| Compound | Symmetry | Theory | Formation energy [eV/atom] |
|---|---|---|---|
| Sc2InBN4 | Pm | r2SCAN | -0.97 |
| Sr$_3$PBr$_3$ | Pm$\bar{3}$m, cubic | SG4 | -1.81 |